Calculated properties

At the PBEsol, with independent particles level, ReB3 (No. 187) (gap: HSE06, wavelength: 193, period: 100, width: 30, height: 150) shows a film's refractive index n at 193 nm of 2.32 and a film's extinction coefficient k at 193 nm of 1.65.

At the r²SCAN with the gap of VASP's r²SCAN, with independent particles level, YRhO3 (No. 62) (gap: own, wavelength: 193, period: 100, width: 30, height: 150) shows a film's refractive index n at 193 nm of 2.07 and a film's extinction coefficient k at 193 nm of 1.36.

At the r²SCAN with the gap of HSE06, with independent particles level, LiBa4Ge2ON5 (No. 2) shows a film's refractive index n at 193 nm of 2.19.

At the r²SCAN+rVV10 with the gap of G0W0@r²SCAN, with independent particles level, InSb3O6 (No. 14) (gap: G0W0, wavelength: 193, period: 100, width: 30, height: 150) shows a film's refractive index n at 193 nm of 2.45 and a film's extinction coefficient k at 193 nm of 0.93.

According to r²SCAN, with independent particles, La2Pd11Ga3Th4O10 (No. 63) (gap: HSE06, wavelength: 193, period: 100, width: 30, height: 150) has a film's refractive index n at 193 nm of 2.17 and a film's extinction coefficient k at 193 nm of 1.11.

According to PBEsol with the gap of HSE06, with independent particles, Na2PdS2 (No. 36) (gap: HSE06, wavelength: 193, period: 100, width: 30, height: 150) has a film's refractive index n at 193 nm of 1.95 and a film's extinction coefficient k at 193 nm of 1.53.

At the r²SCAN with the gap of HSE06, with independent particles level, CaY2ReIrH12 (R3m) (gap: HSE06, wavelength: 193, period: 100, width: 30, height: 150) shows a film's refractive index n at 193 nm of 2.86 and a film's extinction coefficient k at 193 nm of 0.92.

According to r²SCAN with the gap of VASP's G0W0@r²SCAN, with independent particles, alpha-Fe2O3 (gap: G0W0, wavelength: 193, period: 100, width: 30, height: 150) has a film's refractive index n at 193 nm of 1.62 and a film's extinction coefficient k at 193 nm of 1.66.